HSE06 on r²SCAN geometries predicts that an O atom (bonded to 3 In and 1 Zn; 3.00 Å from the defect) at an O vacancy with one H 2.6 Å away (charge -1; as H on metal; the missing O was bonded to 3 In and 1 Zn; the metals nearest to the vacant site are In at 1.8 Å, Zn at 2.3 Å, In at 2.3 Å, In at 2.6 Å and Zn at 2.8 Å) in amorphous In-Ga-Zn oxide (In:Ga:Zn = 2:1:3) (remark: such values missed their lab check; a learned potential made the glass; it may ionize in a larger cell; metals trap two of the electrons, and in HSE06 such forms are almost never as stable as charge +1) has a quadrupole coupling C_Q of ¹⁷O of -3.09 MHz.
harmonic transition-state theory on optB88-vdW//rev-vdW-DF2 predicts that the elementary step Rh(CH2CHCHCH2)* + * → Rh* + CH2CHCHCH2* on Rh(100) (remark: the same calculation in rev-vdW-DF2 missed its lab check on barriers) has a log10 of the forward rate constant in s⁻¹ (200 °C) of 9.6, a log10 of the forward rate constant in s⁻¹ (300 °C) of 10.1, a log10 of the forward rate constant in s⁻¹ (400 °C) of 10.5 and a log10 of the backward rate constant in s⁻¹ (300 °C, per site at unit coverages) of 8.7.
ωB97X-D3(BJ) gives the gas-phase protolysis TaCl4F + HF → TaCl3F2 + HCl an activation entropy at 298 K and 1 bar (from separated reactants, singlet path) of -138.7 J/(mol K) and a zero-point contribution to the activation enthalpy (from separated reactants, singlet path) of -3.2 kJ/mol.
hybrid DFT (HSE06) gives silver on the aluminum site (Ag_{Al}) in wurtzite aluminum nitride (charge -1, spin 1/2, about C3v symmetry, nucleus: Al with 4 N at 1.86 to 1.91 Å, 1.86 Å from the atom with the most spin, mean of 3 alike) a quadrupole coupling eQVzz/h of ²⁷Al of 3.99 MHz, a field-gradient asymmetry η of 0.44, a net spin on the atom (in its Voronoi cell) of 0.000 electrons, a net s spin on the atom (in its PAW sphere) of -0.002 electrons, a net p spin on the atom (in its PAW sphere) of -0.002 electrons and a net d spin on the atom (in its PAW sphere) of 0.002 electrons.
rev-vdW-DF2 gives the band of the antisymmetric Si-C stretch of CH3 bonded to Si (mixed with the rock of CH3 bonded to Si; one mode per cell) at the reacting site after the step SiMe3(NMe2) → SiMe3* + NMe2* on bare Cu(110) surface (cell area 1.1 nm²) (remark: the product may have lower forms) a mean length of the stretching bonds of 1.900 Å.
LAK on r²SCAN geometries predicts that an In atom (with a share of the trapped electrons; neighbours O at 2.16, 2.20, 2.29, 2.40 and 2.55 Å; nearest metal Zn at 2.65 Å; 5.23 Å from the defect) at interstitial H (charge -1; as a hydroxyl; nearest metals Ga at 2.4 Å, Ga at 2.6 Å, Ga at 2.6 Å, Zn at 2.7 Å and Zn at 2.8 Å) in amorphous InGaZnO_x (In/Ga/Zn molar ratio 1/1/4) (remark: such values missed their lab check, which had only other elements; a learned potential made the glass; it may ionize in a larger cell; metals trap two of the electrons, and in HSE06 such forms are almost never as stable as charge +1; includes a lasting rearrangement of the glass) has a quadrupole coupling C_Q of ¹¹⁵In of -264 MHz and a field-gradient asymmetry η of 0.55.
HISS gives a pair made of the hydrogen interstitial and indium on the hafnium site (H_{i}–In_{Hf}) in baddeleyite-type hafnia (total magnetization (μB): 1 for q = +1, 0 for q = 0) (remark: from an extrapolated curve; such values missed their lab check) a relaxation energy (charge +1, from the geometry of charge 0) of 1.36 eV and a Huang Rhys factor (charge +1, from the geometry of charge 0) of 41.
rev-vdW-DF2 predicts that the adsorbed acetylacetonato complex Zn(C2H5)(acac) on Pt(111) (acac: acetylacetonate) (remark: this method missed its lab check; a bond is so stretched that an adsorbate may be little more than its pieces; a pose with a barely broken bond is lower; some starts fell apart, so it may be short-lived) has an adsorption energy (negative if bound) of -2.46 eV and a formation energy (against Zn(s), CH4(g), H2O(g) and H2(g)) of 4.51 eV.